RS-DDH gives GaS [Pnnm] (+2% uniaxial strain along [100]) a calculated E_gap of 2.68 eV. Experimentally, unstrained GaS (β) has a band gap of 2.5 eV (indirect).